First-principles data

Bi$_5$FO$_7$ [C2/m]
functional: r²SCAN+rVV10
electron effective mass along the b axis: 0.62 mₑ
effective mass of electrons at an angle of 16° to [10$\bar{1}$]: 0.98 mₑ
effective mass of electrons at an angle of 6° to [101]: 5.4 mₑ

As$_3$GeHf$_4$ [P$\bar{3}$m1]
functional: DFT (r2SCAN)
remark: metallic, and in good metals electrons carry most of the heat
B/G: 1.67
compressional wave velocity: 4.73 km s⁻¹
v$_t$: 2.73 km s⁻¹
mean acoustic wave velocity: 3.03 km s⁻¹
Debye temperature: 333 K
minimum phonon thermal conductivity: 0.77 W m⁻¹ K⁻¹

Na$_3$NiO$_3$ [P$\bar{1}$]
functional: r²SCAN+U
hole effective mass at 3° from the b axis: 4.6 mₑ
hole effective mass at 2 degrees from the crystallographic a direction: 17 mₑ

CdPuRb$_2$S$_4$ [P2/m]
functional: r²SCAN+rVV10
N$_v$ at 300 K: 6.7e+19 per cm³
energy offset ΔE to the next same-spin valence band: 0.14 eV
depth of the opposite-spin valence-band top below the VBM: 0.35 eV

Cu9Al4 [P-43m]
functional: DFT (r2SCAN)
elastic stiffness C11: 259 GPa
elastic stiffness C12: 92.5 GPa
elastic stiffness C44: 77.8 GPa

N$_5$OY$_6$ [C2/m]
functional: DFT (r2SCAN)
unscreened intraband plasma energy: 3.94 eV
ħω of the lowest plasmon: 1.57 eV
width of the transparent window on the high-energy side of the plasmon: 0.95 eV
opaque-surface solar absorptance α$_{sol}$: 59 %
daylight transmission at 10 nm thickness: 92 %
width of the photon-energy range with hyperbolic dispersion: 0.00 eV

SbSc$_6$Se$_3$ [P2$_1$/m]
functional: DFT (r2SCAN)
elastic stiffness C46: 1.6 GPa

Ca2MgSi2O7 [P21/c]
functional: r²SCAN+SOC
spin splitting of the valence band: 0.00 meV
linear-in-k valence-band spin-splitting parameter: 0.00 eV Å
magnitude of the conduction-band spin splitting: 0.00 meV
spin-splitting coefficient α for conduction electrons: 0.00 eV Å

MnIrP [Pnma]
functional: DFT (r2SCAN)
elastic stiffness C44: 58.2 GPa
elastic stiffness C55: 73.6 GPa
elastic stiffness C66: 36.0 GPa

alpha-calcium diphosphate
functional: DFT (r2SCAN)
density of states effective mass for electrons: 0.52 mₑ
effective conduction band density of states (300 K): 9.5e+18 per cm³
energy separation to the next conduction band: 0.68 eV
m$_h$*: 12 mₑ
hole density-of-states effective mass: 13 mₑ
N$_v$ at 300 K: 1.2e+21 per cm³

CaGa$_2$O$_6$V [C2/c]
functional: r²SCAN+U
band gap pressure coefficient: 5.9 meV/GPa
computed change in band gap per unit volumetric strain: -0.58 eV
computed direct band gap deformation potential ∂E$_g$,dir/∂ln V: -0.58 eV
fractional change in magnetic moment per fractional change in volume: 0.06
hydrostatic bulk modulus: 98.7 GPa

CoRuGa2 [P4/mmm]
functional: DFT (r2SCAN)
reflectance (λ = 450 nm): 47 %
reflectance (λ = 550 nm): 52 %
reflectance (λ = 633 nm): 55 %
reflectance (λ = 650 nm): 55 %

Pd$_4$Pt$_5$Ru [P4/mmm]
functional: DFT (r2SCAN)
minimum ruthenium–platinum bond distance d$_{min}$: 2.69 angstrom
nearest-neighbour Pd–Pd distance: 2.75 angstrom
nearest-neighbour Pt–Pt distance: 2.75 angstrom

B$_{10}$IrLa$_2$ [Pbam]
functional: DFT (r2SCAN)
imaginary part of the interband dielectric function at 0.5 eV: 12
imaginary part of the interband dielectric function at 0.75 eV: 8.2
imaginary part of the interband dielectric function at 1 eV: 8.8
imaginary part of the interband dielectric function at 1.25 eV: 10
imaginary part of the interband dielectric function at 1.5 eV: 12
imaginary part of the interband dielectric function at 2 eV: 11

F$_2$H$_4$N$_2$Zr [C2/m]
functional: r²SCAN+rVV10
density of states effective mass for electrons: 3.9 mₑ
effective conduction band density of states (300 K): 1.9e+20 per cm³
energy separation to the next conduction band: 1.32 eV
m$_h$*: 0.97 mₑ
hole density-of-states effective mass: 4.1 mₑ
N$_v$ at 300 K: 2.1e+20 per cm³

NaBaP3O6N3H3 [C2/m]
functional: r²SCAN shifted to the HSE06 gap
n$_b$(589 nm): 1.66
RI at 589 nm (5° from the c axis): 1.67
RI at 589 nm (almost normal to the bc plane): 1.69

Ca$_2$O$_{13}$Si$_3$Y$_3$ [P6$_3$/m]
functional: r²SCAN shifted to the HSE06 gap
computed absorption edge offset above E$_g$: 0.01 eV
direct absorption edge (α = 10 μm⁻¹): 2.48 eV
α at 589 nm (direct transitions only): 7.3 per μm
η$_{max}$ of an ideal 0.5 μm thick solar cell (direct transitions only): 31.5 %

vanadium arsenide [Cmcm]
functional: DFT (r2SCAN)
EFG V$_{zz}$ (V): 1.58 ×10²¹ V/m²
quadrupole asymmetry parameter for vanadium: 1
V NQCC (absolute value): 1.98 MHz
highest NQR transition frequency for V: 0.379 MHz
EFG V$_{zz}$ (As): 1.34 ×10²¹ V/m²
quadrupole asymmetry parameter for arsenic: 0.02

C$_{14}$H$_{11}$FN$_2$OS [P$\bar{1}$]
functional: r²SCAN+SOC
spin splitting of the valence band: 0.00 meV
linear-in-k valence-band spin-splitting parameter: 0.00 eV Å
magnitude of the conduction-band spin splitting: 0.00 meV
spin-splitting coefficient α for conduction electrons: 0.00 eV Å

B$_6$Co$_{12}$Pr [R$\bar{3}$m]
functional: DFT (r2SCAN)
ΔH$_f$: -0.24 eV per atom

Fe$_8$Hf$_3$Y [R3m]
functional: DFT (r2SCAN)
nearest-neighbour Fe–Fe distance: 2.49 angstrom
minimum hafnium–iron bond distance d$_{min}$: 2.89 angstrom
minimum yttrium–iron bond distance d$_{min}$: 2.95 angstrom

TlRaIO6 [P312]
functional: DFT (r2SCAN)
average Bader charge of Tl: 1.67 e
average Bader charge of Ra: 1.75 e
average Bader charge of I: 3.59 e
average Bader charge of O: -1.17 e

FeVW [P4/nmm]
functional: r²SCAN+SOC
magnetic anisotropy energy density: -5.26 MJ/m³
MAE: -0.68 meV per magnetic atom
spin magnetization μ₀M: 0.46 T

LaS$_3$U [Pnma]
functional: hybrid DFT (HSE06)
computed bandgap: 0.00 eV

Fe$_2$Ge$_3$O$_8$ [C2/m]
functional: hybrid DFT (HSE06)
magnitude of the largest Fe magnetic moment within atomic spheres: 3.38 μ_B

Ni$_3$P$_2$S$_8$ [P$\bar{3}$m1]
functional: r²SCAN+rVV10
magnetic moment: 0.00 μB per atom

AgAu$_2$GaTe$_4$ [I$\bar{4}$2m]
functional: r²SCAN+rVV10
EFG V$_{zz}$ (Te): -16.9 ×10²¹ V/m²
quadrupole asymmetry parameter for tellurium: 0.44

InIr$_5$Nb$_4$ [P4/mmm]
functional: DFT (r2SCAN)
density of states at the Fermi level with spin-orbit coupling: 0.71 per eV per atom

F$_6$MgMoNa [P$\bar{3}$1c]
functional: r²SCAN+U
minimum magnesium–fluorine bond distance d$_{min}$: 1.99 angstrom
minimum molybdenum–fluorine bond distance d$_{min}$: 2.07 angstrom
minimum sodium–fluorine bond distance d$_{min}$: 2.31 angstrom

barium sulfate [Pnma]
functional: r²SCAN shifted to the HSE06 gap
RI at 589 nm (along a): 1.69
n$_b$(589 nm): 1.67
real part of the refractive index for E ∥ c at 589 nm: 1.67
lab value: refractive index = 1.637 (barite, at 589 nm, mean index), refractive index = 1.636 (barite)

B$_2$O$_{13}$S$_3$Sr [Pnma]
functional: DFT (r2SCAN)
electron effective mass along the a axis: 0.57 mₑ
electron effective mass along c: 0.57 mₑ
electron effective mass along the b axis: 0.61 mₑ

AlLa$_2$Pt$_4$Sn$_3$ [P$\bar{4}$m2]
functional: DFT (r2SCAN)
unscreened intraband plasma energy: 4.21 eV
smallest principal value of unscreened ħω_p: 2.61 eV
ħω of the lowest plasmon: 12.87 eV
opaque-surface solar absorptance α$_{sol}$: 43 %
daylight transmission at 10 nm thickness: 34 %
width of the photon-energy range with hyperbolic dispersion: 0.00 eV